MgScCu2 in Fm-3m, (110) surface, 6.7 Å film by DFT (PBEsol) => average DOS within approximately ±0.2 eV of the Fermi level 0.716 states/eV per atom
W5Ag3 intermetallic in Immm, No. 71 by TM => average DOS within approximately ±0.2 eV of the Fermi level 0.663 states/eV per atom
In2SbTe in P4/mmm, No. 123 by HSE06 hybrid DFT => average DOS within approximately ±0.2 eV of the Fermi level 0.273 states/eV per atom, average Fermi velocity 11.52 10⁵ m/s
BaZnInGa2 intermetallic in Imm2, No. 44 by mBEEF => average DOS within approximately ±0.2 eV of the Fermi level 0.368 states/eV per atom
SrCuGaSi2 (strontium copper gallium silicide) in I-4m2, No. 119, (100) facet, 4.3 Å thin film by r2SCAN+SOC (remark: doubtful) => average DOS within approximately ±0.2 eV of the Fermi level 0.618 states/eV per atom
Ta5Pd intermetallic in P4/mmm, No. 123, (110) facet, 4.6 Å thin film by DFT (PBEsol) => average DOS within approximately ±0.2 eV of the Fermi level 1.215 states/eV per atom
La3Ni4Ga2 in C2/m, (010) surface, 8.4 Å film by DFT-LDA => average DOS within approximately ±0.2 eV of the Fermi level 0.871 states/eV per atom
Ti2GaN (titanium gallium nitride) in R3m, No. 160, (11-20) facet, 8.9 Å thin film by BEEF-vdW => average DOS within approximately ±0.2 eV of the Fermi level 0.649 states/eV per atom
CrPdAs (chromium palladium arsenide) in Pnma, No. 62, (001) facet, 15.1 Å thin film by r2SCAN meta-GGA => average DOS within approximately ±0.2 eV of the Fermi level 0.395 states/eV per atom, electron spin polarization in an energy window around E_F 27.55 %, maximum spin magnetic moment on a single atom 3.590 μ_B
TaW2Mo in Fm-3m, (110) surface, 4.5 Å film by HSE06 hybrid DFT => average DOS within approximately ±0.2 eV of the Fermi level 0.608 states/eV per atom
Hf3C2N in P-3m1, No. 164, (10-10) facet, 8.4 Å thin film by vdW-DF3-opt2 => average DOS within approximately ±0.2 eV of the Fermi level 0.562 states/eV per atom
TiMnSb (titanium manganese antimonide) in P4/nmm, No. 129, (001) facet, 12.1 Å thin film by DFT (PBEsol) => average DOS within approximately ±0.2 eV of the Fermi level 0.553 states/eV per atom
FeNb2S6 (iron niobium sulfide) in C2/m, No. 12, atomically thin sheet, number of layers: 2 by r2SCAN+rVV10 => average DOS within approximately ±0.2 eV of the Fermi level 0.184 states/eV per atom, electron spin polarization in an energy window around E_F -14.30 %, maximum spin magnetic moment on a single atom 2.530 μ_B
InNiSb in F-43m, (110) surface, 8.7 Å film by HSE06 hybrid DFT => average DOS within approximately ±0.2 eV of the Fermi level 0.248 states/eV per atom
Sn2Te3 in R-3m by rVV10 => average DOS within approximately ±0.2 eV of the Fermi level 0.608 states/eV per atom
Sc4AuGa3 in P4/mmm, (110) surface, 11.8 Å film by HSE06 hybrid DFT => average DOS within approximately ±0.2 eV of the Fermi level 0.500 states/eV per atom